DFT results

crystal, system, theory, remark, result
interstitial H near the interface of SiO2 on the polar faces of 4H-SiC, "1.1 Å into the amorphous SiO2 from interface 2, the C face, (000-1), of 4H-SiC against SiO2, bonded to 1 O at charge +1, bonded to 1 O at charge -1, Fermi level at the VBM of 4H-SiC, against H2 molecules", HSE06 hybrid DFT, "one site in one model; probably a metastable form; the H stays a proton, with its electrons on the stack's own atoms; its depth differs with its charge; not checked against measurements", formation energy (q = -1) 0.73 eV
"CHOH/IrSi(011), Si-terminated, axes b < a < c", -, optB88-vdW//rev-vdW-DF2, the same calculation in rev-vdW-DF2 missed its lab check, formation energy w.r.t. CH4(g) + H2O(g) + H2(g) 1.35 eV